{"formula": "Fm-3m Na2O(110) on P-43m Cu3NbSe4(110)", "xc": "r²SCAN+rVV10", "work of separation [J/m²]": 1.00, "shortest distance across [Å]": 1.82, "interface dipole [eV]": -2.15}